[DD-PBE0] Pb6CdTe7 (space group I4/mmm), neutral Pb vacancy (site 3 of 3), 28-atom cell (remark: doubtful): calculated largest Eg near the Fermi energy = 0.603 eV, net spin magnetic moment per cell = 0.251 μB, maximum spin magnetic moment on a single atom = 0.096 μB
[r2SCAN meta-GGA] Ti2MoGe6 (space group C222): density of states within about 0.2 eV of the Fermi energy = 0.311 states/eV per atom
[DFT (PBEsol)] BeZn2Te3, slab model of the (100) surface, t_film ≈ 8 Å, surface ∥ parent {110}_cubic, outermost Te → S: mean distance to the closest neighbouring atom = 2.264 angstrom, geometric thickness (center to center of the outermost atoms) = 5.757 angstrom, substituent–host NN distance in the slab = 2.039 angstrom
[DFT-LDA] akimotoite (magnesium metasilicate), Ru substituting for Si, site fraction 1/14: net spin magnetic moment per cell = 1.999 μB, maximum spin magnetic moment on a single atom = 1.407 μB
[r²SCANh] Sr2Au2PAs (space group P-6m2), neutral Au monovacancy (next to 3 As), 24-atom simulation cell (remark: doubtful): net spin magnetic moment per cell = 0.242 μB, maximum spin magnetic moment on a single atom = 0.011 μB
[r2SCAN meta-GGA] InGa2AlP4 (space group P1): a-axis length = 3.918 angstrom, unit cell dimension b = 6.935 angstrom, unit-cell parameter c = 13.61 angstrom
[HSE06 hybrid DFT] Ta4Al5 (space group I4/mmm): density of states within about 0.4 eV of the Fermi energy = 0.310 states/eV per atom
[SevenNet-l3i5 (machine-learned potential)] Pb2SeTe (space group P4/nmm), neutral Te-on-Se antisite, 32-atom cell, from the pure elements: E_f = 0.29 eV
[r2SCAN meta-GGA] Pt4Ni (space group I4/m), (110) surface, 8.6 Å film: calculated band-gap energy = 0.00 eV
[mBEEF] CsRbOsO4 (space group I-4), (100) surface, 6.6 Å thick film: E_vac − E_VBM = 3.70 eV
[MEAM (force field)] MnCo3 (space group P-6m2): softest optical mode frequency at q = 0 (negative if unstable) = 97.86 cm⁻¹
[HSE06 hybrid DFT] Y3AsS2 (space group P-3m1), (11-20) surface, 9.8 Å thick film: work function Φ = 2.80 eV
[DFT (PBEsol)] Mg2ZrRh (space group I4/mmm), (100) surface, 10.7 Å thick film: work function Φ = 3.73 eV
[HSE06+D3(BJ)] SiS2 (space group P21/c), Sn substituting for Si, 1 in 12: calculated largest Eg near the Fermi energy = 3.771 eV, calculated HOMO-LUMO energy gap ΔEHL = 3.771 eV
[r2SCAN meta-GGA] Cs2ThH2S4 (space group P-1) (remark: doubtful): electron effective mass = 0.86 m₀
[PBEsol+SOC] TaFeTe2 (space group P3m1): density of states within about 0.2 eV of the Fermi energy = 0.553 states/eV per atom, maximum spin magnetic moment on a single atom = 0.816 μB, maximum on-site orbital magnetic moment (absolute value) = 0.029 μB
[SOGGA] Sc3IrO (space group Cmcm): density of states within about 0.4 eV of the Fermi energy = 0.762 states/eV per atom
[r2SCAN meta-GGA] FeCo2Al3 (space group P4/mmm): atomic volume = 11.4 Å³/atom
[DFT-LDA] Ga6Te5Se (space group Cm), two-dimensional structure, 2L: calculated minimum direct band gap = 1.163 eV
[r2SCAN meta-GGA] AuAgTe4 (space group P2/c), Se substituting for Te (4-fold site), 6.25% Se-doped: a-axis length = 8.963 angstrom, unit cell dimension b = 4.596 angstrom, unit-cell parameter c = 10.18 angstrom, doped-site bond distance d_avg, averaged over the 4 nearest neighbours = 2.867 angstrom, per-atom volume change ΔV/V0 = -1.162 %
[r2SCAN meta-GGA] CuHg2AlTe4 (space group Pmn2_1), Ni substituting for Al, site fraction 1/4: calculated largest Eg near the Fermi energy = 0.242 eV, calculated HOMO-LUMO energy gap ΔEHL = 0.000 eV
[Stillinger-Weber (force field)] ordered ZnS0.25Se0.75 (space group P3m1): atomic volume = 22.1 Å³/atom
[SCAN+rVV10] V2WMoTe8 (space group P3m1), neutral Mo monovacancy, pure-element reservoirs, 48-atom supercell (remark: doubtful: it includes the strain energy of another functional's geometry): E_f = 3.25 eV
[mTASK] monoclinic indium orthoniobate, Bi substituting for Nb, site fraction 1/4: calculated largest Eg near the Fermi energy = 3.289 eV, calculated HOMO-LUMO energy gap ΔEHL = 3.289 eV